DFT results

As2BaCa(11-20) (P-6m2, no. 187), 11.8 Å thick film by TASK → ionization energy 2.42 eV
AsCaZn(010) (C2/m, no. 12), 8.4 Å thick film by TM → ionization energy 3.34 eV
CdO(111) (Pm-3n, no. 223), 5.4 Å thick film by BLYP → ionization energy 5.41 eV
Fr2I6Pt, film, in (111) orientation,, ≈13-Å-thick layer with the outermost Fr substituted by Cs, indices in the ordered crystal's lattice basis by HSE12 → ionization energy 6.25 eV
GeInS3, two-dimensional (2D) nanosheet by LDA → ionization energy 5.62 eV
CuS2Y(001) (P2_12_12_1, no. 19), 18.5 Å thick film by HISS → ionization energy 6.62 eV
AsIn2P(100) (Pmn2_1, no. 31), 8.5 Å thick film by LDA → ionization energy 5.17 eV
InGaSSe (Pmn21), (100) surface, 5.8 Å film by LDA → ionization energy 5.45 eV
Ge3Sn(110) (Imm2, no. 44), H-terminated 11.9 Å slab by GGA-PBEsol → ionization energy 4.38 eV
CuF4Pb(010) (C2/m, no. 12), 5.7 Å thick film by GGA-PBEsol (remark: doubtful: the cells may differ in a second way, such as a distortion that only some of them made, so their differences needn't come from the stated change) → ionization energy 6.75 eV
CdSeTe2Zn2(100) (I-4m2, no. 119), 6.4 Å thick film by HSEsol → ionization energy 5.72 eV
F8HfSn2, gallium atom occupying a tin lattice site (Ga_Sn) in a sheet, substitution level 1/8 by BLYP (remark: doubtful) → ionization energy 4.67 eV
Pb5Se6Sn (Amm2, no. 38), two-dimensional (2D) nanosheet, 2-layer-thick film by r2SCAN+rVV10 (remark: doubtful) → ionization energy 4.26 eV
BaPo (Fm-3m), (110) surface, 12.5 Å film by HSE → ionization energy 4.12 eV
ClLaSe(100) (Pnma, no. 62), 7.5 Å thick film by HSE → ionization energy 6.19 eV
NaO8S2Tm(010) (P2_1/m, no. 11), 6.9 Å thick film by GGA-PBEsol → ionization energy 6.90 eV